Q: What does HSE06 hybrid DFT give for Li2BaSnO4 in I-42m?
A: The calculated energy band gap is 4.4 eV.

Q: What does optPBE-vdW give for LiBa4CuC2O10 in I-42m, tetragonal (+1.5% uniaxial deformation along [100])?
A: The calculated energy band gap is 1.2 eV.